Calculated properties

Within r2SCAN, the complex formed by a substitutional nitrogen impurity at the sulfur site and a substitutional chlorine impurity at the sulfur site in 2H-MoS2 (2H stacking, cell parameters taken from experiment, defect charge 0) (remark: such values missed their lab check, which had only other elements) is found to have an initial-state Mo 3d BE shift vs. the perfect crystal (avg. of 3 atoms, 1.8 Å from defect center) of 0.27 eV, an initial-state S 2p BE shift vs. the perfect crystal (avg. of 5 atoms, 3.4 Å from defect center) of 0.01 eV, an initial-state S 2p BE shift vs. the perfect crystal (avg. of 6 atoms, 3.7 Å from defect center) of 0.01 eV and an initial-state Mo 3d BE shift vs. the perfect crystal (avg. of 5 atoms, 4.9 Å from defect center) of -0.04 eV.